tetragonal Al3Au4Y [P4/mmm] | DFT (r2SCAN) | avg. Bader vol. (Y) 16.8 Å^3 | avg. Bader vol. (Au) 26.7 Å^3 | avg. Bader vol. (Al) 8.7 Å^3